Computed values

When an O vacancy with added S near the interface of amorphous SiO2 on monolayer MoS2 (1.8 Å into the amorphous SiO2 from interface 1) is calculated with r2SCAN+rVV10 (remark: one site in one model; not checked against measurements), the detachment energy of sulfur as a free atom, with the charge state staying at 0 is 5.72 eV, the atomic S binding energy (positive if bound), EF at mid-gap of single-layer MoS₂ is 5.72 eV and the binding energy (positive if bound) relative to a free S atom, Fermi level at the CBM of monolayer MoS₂ is 5.72 eV.
We ran r2SCAN on an O vacancy with added S near the interface of amorphous SiO2 on amorphous InGaZnO4 (0.3 Å into the amorphous SiO2 from interface 1) (remark: one site in one model; a nearby site is lower; a lower state of another sort isn't counted; includes a wider rearrangement of the stack; its depth differs with its charge; not checked against measurements) and found that its detachment energy of sulfur as a free atom, with the charge state staying at +2 is 2.33 eV and its binding energy Eb referenced to an isolated S atom, positive for a bound state, for the Fermi level at the valence band maximum of amorphous InGaZnO₄ is 2.33 eV.
We ran HISS on an O vacancy with added S near the interface of amorphous Al2O3 on amorphous SiO2 (0.6 Å into the amorphous Al2O3 from interface 1) (remark: one site in one model; a lower structure may be missing; not checked against measurements) and found that its energy released on binding a free S atom, with the Fermi level at mid-gap of amorphous Al₂O₃ is 4.01 eV.
We ran HISS on V_O + S near the HfO₂/Si(001) interface (a-HfO₂ region, 0.3 Å from interface 1 (top face of Si(001) facing HfO₂)) (remark: one site in one model; a lower structure may be missing; includes a wider rearrangement of the stack; not checked against measurements) and found that its detachment energy of sulfur as a free atom, with the charge state staying at +2 is 6.36 eV.